Relaxed structures from a DFT study of the reaction N-AlH2(NMe3)* + NH3 → N-AlH(NH2)(NMe3)* + H2 (co-reactant's ligand exchange; following N-H* + AlH3(NMe3) → N-AlH2(NMe3)* + H2; the grafted Al is bonded to one N and two NH2 of the surface) on AlN(10-10), with one NH2 on each top Al and one H on each top N

They can include metastable forms, forms that only their symmetry keeps from distorting, and reference structures, such as a clean host or a free molecule. Many lattices were held, and may come from another functional. Learned potentials proposed many of the starting structures, and made any amorphous part.

A slab (49 Al, 3 C, 49 H and 62 N atoms), relaxed in r2SCAN+rVV10 with the first 72 atoms held:
163
Lattice="10.556 0 0 -4.6852 8.7729 0 0 0 32.5" pbc="T T F"
H 1.182 0.505 6
H 3.919 1.971 6
H 6.657 3.428 6
H -1.161 4.895 6
H 1.577 6.352 6
H 4.315 7.818 6
H 2.739 0.37 6.476
H 5.476 1.83 6.475
H 8.215 3.294 6.476
H 0.396 4.754 6.476
H 3.135 6.218 6.476
H 5.872 7.679 6.476
N 1.778 0.233 6.77
N 4.515 1.695 6.77
N 7.253 3.156 6.771
N -0.566 4.62 6.77
N 2.173 6.081 6.771
N 4.91 7.544 6.77
H 8.093 1.277 7.665
H 0.274 2.738 7.665
H 3.012 4.201 7.665
H 5.75 5.662 7.665
H -2.068 7.125 7.665
H 0.67 8.586 7.665
Al 1.391 0.721 8.49
Al 4.128 2.183 8.49
Al 6.866 3.645 8.49
Al -0.952 5.107 8.49
Al 1.786 6.569 8.49
Al 4.524 8.031 8.49
N 8.298 0.921 8.607
N 0.48 2.384 8.607
N 3.218 3.846 8.607
N 5.956 5.308 8.607
N -1.863 6.77 8.607
N 0.875 8.232 8.607
N 3.023 0.95 9.423
N 5.761 2.412 9.423
N -2.057 3.875 9.423
N 0.681 5.337 9.423
N 3.418 6.799 9.423
N -4.4 8.261 9.423
Al 6.633 0.752 9.457
Al 9.371 2.214 9.457
Al 1.553 3.676 9.457
Al 4.29 5.138 9.457
Al 7.028 6.6 9.457
Al -0.79 8.062 9.457
Al 0.003 0.001 11.213
N 6.924 0.212 11.232
Al 2.741 1.463 11.213
N -0.894 1.674 11.232
Al 5.479 2.925 11.213
N 1.843 3.136 11.232
Al -2.339 4.387 11.213
N 4.581 4.598 11.232
Al 0.398 5.849 11.213
N -3.237 6.06 11.232
Al 3.136 7.311 11.213
N -0.499 7.522 11.232
Al 5.278 0.001 12.131
N 1.648 0.213 12.116
Al 8.016 1.463 12.131
N 4.386 1.676 12.116
Al 0.198 2.925 12.131
N 7.124 3.138 12.116
Al 2.936 4.387 12.131
N -0.694 4.6 12.116
Al 5.673 5.849 12.131
N 2.043 6.062 12.116
Al -2.145 7.311 12.131
N 4.781 7.524 12.116
Al 1.371 0.733 13.908
N 8.295 0.945 13.918
Al 4.106 2.194 13.905
N 0.478 2.404 13.921
Al 6.846 3.654 13.906
N 3.215 3.867 13.921
Al -0.973 5.12 13.9
N 5.951 5.327 13.922
Al 1.769 6.578 13.906
N -1.87 6.793 13.915
Al 4.504 8.044 13.905
N 0.871 8.254 13.919
Al 6.652 0.728 14.816
N 3.018 0.946 14.815
Al -1.169 2.193 14.821
N 5.75 2.401 14.807
Al 1.566 3.659 14.819
N -2.062 3.867 14.796
Al 4.305 5.12 14.822
N 0.67 5.327 14.788
Al -3.514 6.584 14.816
N 3.418 6.794 14.796
Al -0.777 8.039 14.813
N -4.406 8.257 14.807
Al 10.536 0.014 16.586
N 6.935 0.213 16.604
Al 2.731 1.488 16.592
N 9.661 1.668 16.614
Al 5.464 2.935 16.581
N 1.852 3.141 16.617
Al -2.346 4.421 16.565
N 4.577 4.586 16.624
Al 0.412 5.874 16.573
N -3.231 6.072 16.603
Al 3.107 7.308 16.587
N -0.51 7.518 16.596
N 1.647 0.206 17.431
N 7.142 3.123 17.387
N -0.682 4.576 17.397
N 2.019 6.093 17.429
N 4.801 7.479 17.412
Al 8.015 1.449 17.534
N 4.411 1.627 17.458
Al 0.204 2.901 17.537
Al 2.899 4.456 17.483
Al 5.697 5.809 17.535
Al -2.133 7.307 17.529
Al 0.628 8.703 17.506
H 6.976 3.457 18.341
H 1.506 0.485 18.407
H 4.244 1.934 18.42
H -0.743 4.885 18.375
H 4.581 7.713 18.387
N 8.013 1.097 19.329
N 0.456 2.538 19.308
N 6.022 5.338 19.282
N -1.911 7.059 19.316
N 0.898 8.118 19.273
N 2.924 4.381 19.357
Al 1.87 6.304 19.404
H 6.965 5.542 19.607
H 8.083 0.136 19.663
H 2.398 3.598 19.744
H 5.704 4.489 19.731
H 0.471 5.477 19.723
H -0.037 8.021 19.682
H 6.099 0.069 19.774
H 0.343 1.641 19.764
H -1.288 6.404 19.774
H 3.31 7.015 19.766
H 8.628 1.681 19.887
H 3.788 4.509 19.868
H 0.286 3.283 19.976
H -2.568 7.468 19.972
H 5.747 7.231 20.442
N 6.001 8.165 20.782
H 5.136 8.698 20.796
H -4.268 8.059 21.751
N 1.723 6.484 21.871
H -0.236 7.229 21.926
H 2.063 4.422 22.024
H 3.525 5.435 22.021
H -0.102 5.465 21.957
H 3.341 7.802 21.964
H 1.749 8.583 21.96
C 0.34 6.391 22.328
C 2.318 7.732 22.34
C 2.497 5.357 22.384
H 0.277 6.413 23.429
H 2.331 7.781 23.442
H 2.508 5.345 23.487

A slab (49 Al, 3 C, 49 H and 62 N atoms), relaxed in r2SCAN+rVV10 with the first 72 atoms held:
163
Lattice="10.556 0 0 -4.6852 8.7729 0 0 0 32.5" pbc="T T F"
H 1.182 0.505 6
H 3.92 1.971 6
H 6.657 3.428 6
H -1.161 4.895 6
H 1.577 6.352 6
H 4.315 7.818 6
H 2.739 0.37 6.476
H 5.476 1.83 6.475
H 8.215 3.294 6.476
H 0.396 4.754 6.476
H 3.135 6.218 6.476
H 5.872 7.679 6.476
N 1.778 0.233 6.77
N 4.515 1.695 6.77
N 7.253 3.156 6.77
N -0.566 4.62 6.77
N 2.173 6.081 6.771
N 4.91 7.544 6.77
H 8.093 1.277 7.665
H 0.274 2.738 7.665
H 3.012 4.201 7.665
H 5.75 5.662 7.665
H -2.068 7.125 7.665
H 0.67 8.586 7.665
Al 1.391 0.721 8.49
Al 4.128 2.183 8.49
Al 6.866 3.645 8.49
Al -0.952 5.107 8.49
Al 1.786 6.569 8.49
Al 4.524 8.031 8.49
N 8.298 0.921 8.608
N 0.48 2.384 8.607
N 3.218 3.846 8.607
N 5.956 5.308 8.607
N -1.863 6.77 8.607
N 0.875 8.232 8.607
N 3.023 0.95 9.423
N 5.761 2.412 9.423
N -2.057 3.875 9.423
N 0.681 5.337 9.423
N 3.418 6.799 9.423
N -4.4 8.261 9.423
Al 6.633 0.752 9.457
Al 9.371 2.214 9.457
Al 1.553 3.676 9.457
Al 4.29 5.138 9.457
Al 7.028 6.6 9.457
Al -0.79 8.062 9.457
Al 0.003 0.001 11.213
N 6.924 0.212 11.232
Al 2.741 1.463 11.213
N -0.894 1.674 11.232
Al 5.479 2.925 11.213
N 1.844 3.136 11.232
Al -2.339 4.387 11.213
N 4.581 4.598 11.232
Al 0.398 5.849 11.213
N -3.237 6.06 11.232
Al 3.136 7.311 11.213
N -0.499 7.522 11.232
Al 5.278 0.001 12.131
N 1.648 0.214 12.116
Al 8.016 1.463 12.131
N 4.386 1.676 12.116
Al 0.198 2.925 12.131
N 7.124 3.138 12.116
Al 2.936 4.387 12.131
N -0.694 4.6 12.116
Al 5.673 5.849 12.131
N 2.043 6.062 12.116
Al -2.145 7.311 12.131
N 4.781 7.524 12.116
Al 1.375 0.734 13.909
N 8.295 0.945 13.918
Al 4.109 2.193 13.909
N 0.476 2.403 13.919
Al 6.844 3.654 13.908
N 3.215 3.865 13.918
Al -0.974 5.119 13.903
N 5.953 5.328 13.92
Al 1.766 6.578 13.903
N -1.869 6.793 13.917
Al 4.505 8.044 13.904
N 0.871 8.255 13.921
Al 6.652 0.731 14.819
N 3.022 0.945 14.818
Al -1.171 2.194 14.818
N 5.753 2.403 14.814
Al 1.566 3.657 14.812
N -2.066 3.867 14.803
Al 4.305 5.119 14.814
N 0.669 5.326 14.787
Al -3.512 6.581 14.818
N 3.417 6.794 14.787
Al -0.777 8.039 14.818
N -4.402 8.257 14.804
Al 10.538 0.024 16.575
N 6.936 0.219 16.607
Al 2.746 1.483 16.603
N 9.657 1.675 16.611
Al 5.462 2.929 16.596
N 1.853 3.132 16.604
Al -2.348 4.417 16.575
N 4.582 4.585 16.609
Al 0.414 5.875 16.574
N -3.232 6.067 16.61
Al 3.099 7.31 16.573
N -0.513 7.515 16.603
N 1.644 0.203 17.434
N 7.137 3.133 17.429
N -0.679 4.576 17.394
N 2.029 6.083 17.416
N 4.789 7.498 17.384
Al 8.018 1.451 17.539
N 4.415 1.621 17.474
Al 0.21 2.904 17.517
Al 2.903 4.445 17.457
Al 5.682 5.83 17.514
Al -2.137 7.306 17.543
Al 0.628 8.7 17.514
H 1.513 0.561 18.386
H 6.936 3.462 18.379
H -0.731 4.874 18.376
H 4.574 7.712 18.365
H 4.334 1.922 18.459
N 8.075 1.075 19.336
N 0.489 2.455 19.28
N 2.916 4.363 19.332
N 5.92 5.386 19.29
N -1.887 7.021 19.325
N 0.956 8.069 19.262
Al 1.92 6.253 19.403
H 6.847 5.663 19.614
H 6.191 0.012 19.737
H 8.234 0.134 19.691
H -0.032 1.67 19.654
H 2.406 3.554 19.685
H 3.848 4.318 19.732
H 0.499 5.442 19.717
H -1.21 6.393 19.746
H 3.39 6.975 19.73
H 0.04 8.017 19.715
H 8.556 1.73 19.941
H 0.395 3.221 19.942
H 5.253 5.872 19.89
H -2.498 7.397 20.038
H 5.639 3.478 20.218
H 6.282 1.977 20.264
N 5.412 2.496 20.414
H 5.179 2.426 21.399
N 1.814 6.464 21.815
H -0.058 5.534 21.921
H -0.108 7.302 21.874
H 3.483 7.725 21.875
H 1.921 8.561 21.885
H 2.054 4.391 22.012
H 3.563 5.323 21.986
C 0.429 6.442 22.28
C 2.465 7.693 22.266
C 2.534 5.31 22.353
H 0.376 6.479 23.38
H 2.492 7.749 23.366
H 2.545 5.325 23.455

A slab (49 Al, 3 C, 46 H and 61 N atoms), relaxed in r2SCAN+rVV10 with the first 72 atoms held:
159
Lattice="10.556 0 0 -4.6852 8.7729 0 0 0 32.5" pbc="T T F"
H 1.182 0.505 6
H 3.92 1.971 6
H 6.657 3.428 6
H -1.161 4.895 6
H 1.577 6.352 6
H 4.315 7.818 6
H 2.739 0.37 6.476
H 5.476 1.83 6.475
H 8.215 3.294 6.476
H 0.396 4.754 6.476
H 3.135 6.218 6.476
H 5.872 7.679 6.476
N 1.778 0.233 6.77
N 4.515 1.695 6.77
N 7.253 3.156 6.77
N -0.566 4.62 6.77
N 2.173 6.081 6.771
N 4.91 7.544 6.77
H 8.093 1.277 7.665
H 0.274 2.738 7.665
H 3.012 4.201 7.665
H 5.75 5.662 7.665
H -2.068 7.125 7.665
H 0.67 8.586 7.665
Al 1.391 0.721 8.49
Al 4.128 2.183 8.49
Al 6.866 3.645 8.49
Al -0.952 5.107 8.49
Al 1.786 6.569 8.49
Al 4.524 8.031 8.49
N 8.298 0.921 8.608
N 0.48 2.384 8.607
N 3.218 3.846 8.607
N 5.956 5.308 8.607
N -1.863 6.77 8.607
N 0.875 8.232 8.607
N 3.023 0.95 9.423
N 5.761 2.412 9.423
N -2.057 3.875 9.423
N 0.681 5.337 9.423
N 3.418 6.799 9.423
N -4.4 8.261 9.423
Al 6.633 0.752 9.457
Al 9.371 2.214 9.457
Al 1.553 3.676 9.457
Al 4.29 5.138 9.457
Al 7.028 6.6 9.457
Al -0.79 8.062 9.457
Al 0.003 0.001 11.213
N 6.924 0.212 11.232
Al 2.741 1.463 11.213
N -0.894 1.674 11.232
Al 5.479 2.925 11.213
N 1.844 3.136 11.232
Al -2.339 4.387 11.213
N 4.581 4.598 11.232
Al 0.398 5.849 11.213
N -3.237 6.06 11.232
Al 3.136 7.311 11.213
N -0.499 7.522 11.232
Al 5.278 0.001 12.131
N 1.648 0.214 12.116
Al 8.016 1.463 12.131
N 4.386 1.676 12.116
Al 0.198 2.925 12.131
N 7.124 3.138 12.116
Al 2.936 4.387 12.131
N -0.694 4.6 12.116
Al 5.673 5.849 12.131
N 2.043 6.062 12.116
Al -2.145 7.311 12.131
N 4.781 7.524 12.116
Al 1.372 0.732 13.908
N 8.295 0.946 13.919
Al 4.109 2.193 13.907
N 0.475 2.403 13.919
Al 6.846 3.655 13.908
N 3.214 3.866 13.917
Al -0.974 5.119 13.905
N 5.954 5.329 13.916
Al 1.766 6.579 13.905
N -1.868 6.792 13.916
Al 4.504 8.045 13.905
N 0.872 8.255 13.92
Al 6.652 0.731 14.82
N 3.019 0.943 14.812
Al -1.17 2.192 14.823
N 5.753 2.403 14.812
Al 1.565 3.656 14.812
N -2.064 3.866 14.806
Al 4.307 5.121 14.81
N 0.671 5.328 14.797
Al -3.512 6.581 14.817
N 3.415 6.795 14.795
Al -0.775 8.038 14.816
N -4.406 8.256 14.807
Al 10.541 0.021 16.584
N 6.932 0.221 16.61
Al 2.729 1.475 16.59
N -0.895 1.675 16.616
Al 5.47 2.939 16.59
N 1.847 3.131 16.601
Al -2.348 4.416 16.58
N 4.588 4.593 16.597
Al 0.415 5.877 16.584
N -3.234 6.066 16.601
Al 3.099 7.316 16.578
N -0.504 7.52 16.599
N 1.651 0.188 17.44
N 7.137 3.13 17.436
N -0.677 4.584 17.415
N 2.04 6.072 17.438
N 4.78 7.5 17.411
Al 8.022 1.454 17.549
N 4.404 1.635 17.46
Al 0.211 2.908 17.534
Al 2.922 4.421 17.451
Al 5.689 5.828 17.524
Al -2.128 7.289 17.544
Al 0.616 8.712 17.521
H 1.495 0.568 18.384
H 4.232 1.952 18.418
H 6.909 3.48 18.378
H -0.838 4.877 18.384
H 4.613 7.736 18.394
N 1.018 8.13 19.25
N 8.138 1.097 19.335
N 0.504 2.411 19.278
N 3.014 4.305 19.301
N 5.966 5.338 19.265
N -1.873 6.831 19.283
Al 1.963 6.289 19.363
H 6.396 0.034 19.593
H -0.212 1.773 19.618
H 6.913 5.556 19.579
H 2.481 3.566 19.748
H 3.941 4.317 19.716
H -0.99 6.531 19.684
H 8.358 0.225 19.802
H 0.241 8.173 19.919
H 8.203 1.851 20.007
H 0.542 3.167 19.958
H 5.335 5.72 19.963
H 3.304 6.932 20.047
H -2.379 7.312 20.014
H 0.713 5.566 20.115
H 2.89 1.541 20.687
H 4.627 1.939 20.79
C 3.773 1.525 21.337
N 4.063 0.159 21.733
H -2.653 8.436 21.855
H 6.114 0.509 21.954
H 3.574 2.187 22.201
C 5.281 0.083 22.521
C -1.741 8.351 22.454
H -1.548 7.292 22.648
H 0.828 7.811 22.739
H 2.759 0.084 23.42
H 5.196 0.631 23.478

A slab (49 Al, 3 C, 47 H and 62 N atoms), relaxed in r2SCAN+rVV10 with the first 72 atoms held:
161
Lattice="10.556 0 0 -4.6852 8.7729 0 0 0 32.5" pbc="T T F"
H 1.182 0.505 6
H 3.919 1.971 6
H 6.657 3.428 6
H -1.161 4.895 6
H 1.577 6.352 6
H 4.315 7.818 6
H 2.739 0.37 6.476
H 5.476 1.83 6.475
H 8.215 3.294 6.476
H 0.396 4.754 6.476
H 3.135 6.218 6.476
H 5.872 7.679 6.476
N 1.778 0.233 6.77
N 4.515 1.695 6.77
N 7.253 3.156 6.771
N -0.566 4.62 6.77
N 2.173 6.081 6.771
N 4.91 7.544 6.77
H 8.093 1.277 7.665
H 0.274 2.738 7.665
H 3.012 4.201 7.665
H 5.75 5.662 7.665
H -2.068 7.125 7.665
H 0.67 8.586 7.665
Al 1.391 0.721 8.49
Al 4.128 2.183 8.49
Al 6.866 3.645 8.49
Al -0.952 5.107 8.49
Al 1.786 6.569 8.49
Al 4.524 8.031 8.49
N 8.298 0.921 8.607
N 0.48 2.384 8.607
N 3.218 3.846 8.607
N 5.956 5.308 8.607
N -1.863 6.77 8.607
N 0.875 8.232 8.607
N 3.023 0.95 9.423
N 5.761 2.412 9.423
N -2.057 3.875 9.423
N 0.681 5.337 9.423
N 3.418 6.799 9.423
N -4.4 8.261 9.423
Al 6.633 0.752 9.457
Al 9.371 2.214 9.457
Al 1.553 3.676 9.457
Al 4.29 5.138 9.457
Al 7.028 6.6 9.457
Al -0.79 8.062 9.457
Al 0.003 0.001 11.213
N 6.924 0.212 11.232
Al 2.741 1.463 11.213
N -0.894 1.674 11.232
Al 5.479 2.925 11.213
N 1.843 3.136 11.232
Al -2.339 4.387 11.213
N 4.581 4.598 11.232
Al 0.398 5.849 11.213
N -3.237 6.06 11.232
Al 3.136 7.311 11.213
N -0.499 7.522 11.232
Al 5.278 0.001 12.131
N 1.648 0.213 12.116
Al 8.016 1.463 12.131
N 4.386 1.676 12.116
Al 0.198 2.925 12.131
N 7.124 3.138 12.116
Al 2.936 4.387 12.131
N -0.694 4.6 12.116
Al 5.673 5.849 12.131
N 2.043 6.062 12.116
Al -2.145 7.311 12.131
N 4.781 7.524 12.116
Al 1.371 0.731 13.909
N 8.295 0.945 13.918
Al 4.108 2.193 13.907
N 0.476 2.403 13.918
Al 6.845 3.654 13.907
N 3.214 3.866 13.916
Al -0.972 5.119 13.906
N 5.953 5.329 13.916
Al 1.767 6.579 13.906
N -1.868 6.792 13.914
Al 4.503 8.044 13.906
N 0.872 8.254 13.919
Al 6.653 0.73 14.819
N 3.019 0.942 14.813
Al -1.169 2.191 14.82
N 5.752 2.401 14.81
Al 1.566 3.656 14.811
N -2.064 3.865 14.803
Al 4.306 5.121 14.81
N 0.673 5.328 14.799
Al -3.512 6.582 14.814
N 3.415 6.795 14.8
Al -0.776 8.037 14.814
N -4.408 8.256 14.812
Al 10.538 0.015 16.593
N 6.935 0.221 16.608
Al 2.729 1.475 16.592
N 9.662 1.673 16.612
Al 5.465 2.938 16.587
N 1.849 3.131 16.6
Al -2.349 4.418 16.575
N 4.584 4.591 16.596
Al 0.418 5.877 16.587
N -3.232 6.069 16.596
Al 3.101 7.314 16.587
N -0.504 7.518 16.596
N 1.65 0.19 17.443
N 7.132 3.135 17.427
N -0.679 4.583 17.406
N 4.78 7.495 17.427
Al 8.021 1.462 17.539
N 4.406 1.63 17.461
Al 0.21 2.907 17.527
Al 2.92 4.422 17.456
Al 5.693 5.822 17.52
N 2.042 6.075 17.456
Al -2.128 7.289 17.544
Al 0.619 8.708 17.514
H 1.501 0.565 18.389
H 4.239 1.946 18.421
H 6.907 3.474 18.373
H -0.816 4.869 18.382
H 4.599 7.694 18.418
N 1.022 8.12 19.242
N 8.109 1.134 19.333
N 0.508 2.44 19.278
N 3.018 4.295 19.305
N 5.973 5.323 19.261
N -1.884 6.844 19.289
Al 1.896 6.262 19.39
H 6.932 5.535 19.546
H 6.419 0.024 19.557
H -0.189 1.797 19.643
H 3.961 4.325 19.689
H -1.01 6.495 19.674
H 8.507 0.311 19.772
H 2.51 3.537 19.752
H 0.523 3.226 19.925
H 5.383 5.825 19.92
H 0.232 8.233 19.888
H 8.199 1.917 19.969
H 0.587 5.483 19.973
H -2.328 7.4 20.008
N 3.274 6.916 20.453
H 4.5 2.307 20.921
H 2.244 1.391 21.014
H 3.044 7.705 21.049
H 3.728 6.238 21.055
H 5.868 1.32 21.458
N 3.995 0.389 21.601
C 4.826 1.578 21.669
C 2.597 0.728 21.809
H -2.698 8.592 21.791
H 0.796 7.885 22.341
H -0.855 7.26 22.458
C -0.242 8.16 22.554
H 4.783 2.066 22.661
H 2.428 1.224 22.784
H -0.301 8.517 23.599

A slab (49 Al, 3 C, 47 H and 62 N atoms), relaxed in r2SCAN+rVV10 with the first 72 atoms held:
161
Lattice="10.556 0 0 -4.6852 8.7729 0 0 0 32.5" pbc="T T F"
H 1.182 0.505 6
H 3.919 1.971 6
H 6.657 3.428 6
H -1.161 4.895 6
H 1.577 6.352 6
H 4.315 7.818 6
H 2.739 0.37 6.476
H 5.476 1.83 6.475
H 8.215 3.294 6.476
H 0.396 4.754 6.476
H 3.135 6.218 6.476
H 5.872 7.679 6.476
N 1.778 0.233 6.77
N 4.515 1.695 6.77
N 7.253 3.156 6.771
N -0.566 4.62 6.77
N 2.173 6.081 6.771
N 4.91 7.544 6.77
H 8.093 1.277 7.665
H 0.274 2.738 7.665
H 3.012 4.201 7.665
H 5.75 5.662 7.665
H -2.068 7.125 7.665
H 0.67 8.586 7.665
Al 1.391 0.721 8.49
Al 4.128 2.183 8.49
Al 6.866 3.645 8.49
Al -0.952 5.107 8.49
Al 1.786 6.569 8.49
Al 4.524 8.031 8.49
N 8.298 0.921 8.607
N 0.48 2.384 8.607
N 3.218 3.846 8.607
N 5.956 5.308 8.607
N -1.863 6.77 8.607
N 0.875 8.232 8.607
N 3.023 0.95 9.423
N 5.761 2.412 9.423
N -2.057 3.875 9.423
N 0.681 5.337 9.423
N 3.418 6.799 9.423
N -4.4 8.261 9.423
Al 6.633 0.752 9.457
Al 9.371 2.214 9.457
Al 1.553 3.676 9.457
Al 4.29 5.138 9.457
Al 7.028 6.6 9.457
Al -0.79 8.062 9.457
Al 0.003 0.001 11.213
N 6.924 0.212 11.232
Al 2.741 1.463 11.213
N -0.894 1.674 11.232
Al 5.479 2.925 11.213
N 1.843 3.136 11.232
Al -2.339 4.387 11.213
N 4.581 4.598 11.232
Al 0.398 5.849 11.213
N -3.237 6.06 11.232
Al 3.136 7.311 11.213
N -0.499 7.522 11.232
Al 5.278 0.001 12.131
N 1.648 0.213 12.116
Al 8.016 1.463 12.131
N 4.386 1.676 12.116
Al 0.198 2.925 12.131
N 7.124 3.138 12.116
Al 2.936 4.387 12.131
N -0.694 4.6 12.116
Al 5.673 5.849 12.131
N 2.043 6.062 12.116
Al -2.145 7.311 12.131
N 4.781 7.524 12.116
Al 1.372 0.732 13.907
N 8.294 0.944 13.914
Al 4.109 2.193 13.907
N 0.475 2.404 13.916
Al 6.847 3.656 13.909
N 3.214 3.866 13.917
Al -0.974 5.119 13.906
N 5.953 5.328 13.918
Al 1.766 6.578 13.906
N -1.869 6.792 13.918
Al 4.503 8.043 13.906
N 0.87 8.253 13.919
Al 6.651 0.73 14.813
N 3.022 0.943 14.81
Al -1.172 2.194 14.815
N 5.754 2.403 14.812
Al 1.565 3.657 14.81
N -2.064 3.87 14.812
Al 4.306 5.12 14.811
N 0.67 5.329 14.8
Al -3.512 6.578 14.82
N 3.414 6.792 14.799
Al -0.776 8.037 14.819
N -4.404 8.252 14.804
Al 10.535 0.024 16.575
N 6.933 0.215 16.594
Al 2.735 1.479 16.587
N 9.654 1.675 16.598
Al 5.472 2.939 16.591
N 1.85 3.131 16.597
Al -2.343 4.412 16.593
N 4.585 4.592 16.6
Al 0.413 5.878 16.587
N -3.233 6.062 16.613
Al 3.098 7.31 16.586
N -0.51 7.52 16.608
N 1.644 0.205 17.429
N 7.139 3.122 17.443
N -0.672 4.584 17.426
N 4.784 7.501 17.406
Al 8.024 1.438 17.545
N 4.412 1.632 17.461
Al 0.21 2.894 17.521
Al 2.916 4.42 17.456
Al 5.683 5.829 17.526
N 2.032 6.069 17.456
Al -2.146 7.309 17.54
Al 0.635 8.715 17.513
H 1.485 0.582 18.374
H 4.242 1.948 18.42
H 6.91 3.457 18.388
H -0.737 4.846 18.418
H 4.623 7.767 18.383
N 0.9 8.053 19.242
N 8.247 0.992 19.292
N 0.464 2.379 19.261
N 2.972 4.266 19.304
N 5.905 5.323 19.278
N -1.921 7.052 19.334
Al 1.958 6.296 19.389
H -0.263 1.718 19.548
H 6.828 5.546 19.642
H -0.058 7.838 19.558
H 8.091 0.058 19.661
H 2.423 3.5 19.692
H 3.886 4.267 19.748
H -1.459 6.264 19.775
H 0.391 3.15 19.921
H 5.244 5.748 19.925
H 1.248 8.771 19.887
H 7.949 1.643 20.008
H 3.337 6.951 19.968
H -2.616 7.42 19.972
N 0.654 5.514 20.456
H 3.789 1.929 20.912
H 5.787 3.31 21.054
H 0.965 4.758 21.057
H 0.124 6.142 21.052
H 3.851 0.237 21.432
N 5.659 1.287 21.607
C 4.207 1.246 21.658
C 6.141 2.638 21.842
H 7.235 2.649 21.834
H 1.211 8.106 22.324
H 7.327 0.363 22.467
C 6.238 0.347 22.553
H 3.812 1.542 22.647
H 5.81 3.036 22.82
H 5.965 0.58 23.6

A slab (49 Al, 3 C, 47 H and 62 N atoms), relaxed in r2SCAN+rVV10 with the first 72 atoms held:
161
Lattice="10.556 0 0 -4.6852 8.7729 0 0 0 32.5" pbc="T T F"
H 1.182 0.505 6
H 3.919 1.971 6
H 6.657 3.428 6
H -1.161 4.895 6
H 1.577 6.352 6
H 4.315 7.818 6
H 2.739 0.37 6.476
H 5.476 1.83 6.475
H 8.215 3.294 6.476
H 0.396 4.754 6.476
H 3.135 6.218 6.476
H 5.872 7.679 6.476
N 1.778 0.233 6.77
N 4.515 1.695 6.77
N 7.253 3.156 6.771
N -0.566 4.62 6.77
N 2.173 6.081 6.771
N 4.91 7.544 6.77
H 8.093 1.277 7.665
H 0.274 2.738 7.665
H 3.012 4.201 7.665
H 5.75 5.662 7.665
H -2.068 7.125 7.665
H 0.67 8.586 7.665
Al 1.391 0.721 8.49
Al 4.128 2.183 8.49
Al 6.866 3.645 8.49
Al -0.952 5.107 8.49
Al 1.786 6.569 8.49
Al 4.524 8.031 8.49
N 8.298 0.921 8.607
N 0.48 2.384 8.607
N 3.218 3.846 8.607
N 5.956 5.308 8.607
N -1.863 6.77 8.607
N 0.875 8.232 8.607
N 3.023 0.95 9.423
N 5.761 2.412 9.423
N -2.057 3.875 9.423
N 0.681 5.337 9.423
N 3.418 6.799 9.423
N -4.4 8.261 9.423
Al 6.633 0.752 9.457
Al 9.371 2.214 9.457
Al 1.553 3.676 9.457
Al 4.29 5.138 9.457
Al 7.028 6.6 9.457
Al -0.79 8.062 9.457
Al 0.003 0.001 11.213
N 6.924 0.212 11.232
Al 2.741 1.463 11.213
N -0.894 1.674 11.232
Al 5.479 2.925 11.213
N 1.843 3.136 11.232
Al -2.339 4.387 11.213
N 4.581 4.598 11.232
Al 0.398 5.849 11.213
N -3.237 6.06 11.232
Al 3.136 7.311 11.213
N -0.499 7.522 11.232
Al 5.278 0.001 12.131
N 1.648 0.213 12.116
Al 8.016 1.463 12.131
N 4.386 1.676 12.116
Al 0.198 2.925 12.131
N 7.124 3.138 12.116
Al 2.936 4.387 12.131
N -0.694 4.6 12.116
Al 5.673 5.849 12.131
N 2.043 6.062 12.116
Al -2.145 7.311 12.131
N 4.781 7.524 12.116
Al 1.372 0.731 13.907
N 8.294 0.944 13.914
Al 4.109 2.193 13.906
N 0.475 2.403 13.916
Al 6.846 3.656 13.909
N 3.214 3.866 13.916
Al -0.974 5.119 13.906
N 5.953 5.328 13.918
Al 1.765 6.579 13.906
N -1.869 6.792 13.917
Al 4.503 8.043 13.906
N 0.869 8.253 13.919
Al 6.651 0.73 14.813
N 3.021 0.943 14.81
Al -1.173 2.194 14.815
N 5.753 2.404 14.812
Al 1.564 3.656 14.81
N -2.065 3.87 14.811
Al 4.305 5.12 14.811
N 0.67 5.329 14.8
Al -3.512 6.578 14.82
N 3.414 6.792 14.799
Al -0.776 8.037 14.818
N -4.405 8.252 14.804
Al 10.535 0.024 16.576
N 6.932 0.215 16.594
Al 2.734 1.479 16.588
N 9.654 1.675 16.598
Al 5.471 2.94 16.591
N 1.849 3.131 16.596
Al -2.344 4.412 16.592
N 4.584 4.593 16.6
Al 0.412 5.878 16.587
N -3.234 6.062 16.612
Al 3.097 7.31 16.586
N -0.511 7.52 16.607
N 1.643 0.204 17.429
N 7.138 3.123 17.442
N -0.672 4.584 17.426
N 4.783 7.501 17.407
Al 8.024 1.439 17.542
N 4.411 1.633 17.46
Al 0.21 2.894 17.521
Al 2.915 4.42 17.456
Al 5.682 5.829 17.525
N 2.03 6.07 17.456
Al -2.146 7.308 17.54
Al 0.634 8.716 17.513
H 1.484 0.582 18.374
H 4.242 1.947 18.421
H 6.911 3.457 18.388
H -0.74 4.844 18.417
H 4.622 7.765 18.385
N 0.897 8.054 19.241
N 8.247 1.002 19.292
N 0.469 2.381 19.261
N 2.973 4.269 19.304
N 5.909 5.323 19.276
N -1.917 7.044 19.333
Al 1.958 6.298 19.389
H -0.26 1.723 19.549
H 6.835 5.544 19.634
H -0.061 7.837 19.555
H 8.088 0.072 19.671
H 2.427 3.501 19.692
H 3.888 4.27 19.745
H -1.443 6.26 19.768
H 5.925 0.002 19.886
H 0.401 3.153 19.92
H 5.253 5.747 19.929
H 7.965 1.665 20.002
H 3.335 6.955 19.969
H -2.613 7.401 19.976
N 0.653 5.517 20.458
H 3.759 1.899 20.962
H 5.754 3.305 21.03
H 0.961 4.759 21.056
H 0.125 6.145 21.056
H 3.869 0.202 21.454
N 5.661 1.283 21.598
C 4.212 1.215 21.686
C 6.124 2.643 21.819
H 7.218 2.669 21.797
H 1.265 8.11 22.318
H 7.366 0.39 22.419
C 6.28 0.357 22.533
H 3.839 1.486 22.692
H 5.8 3.044 22.798
H 6.03 0.591 23.585
